Calculations on a (110) surface slab of Ti3V (~11 Å thick, outermost Ti replaced by Zr) with r2SCAN (remark: doubtful: the average over energy may be far from the value at the Fermi level itself, and can even change the other way) yield a N(E) within ~0.2 eV of EF of 1.229 states/eV per atom.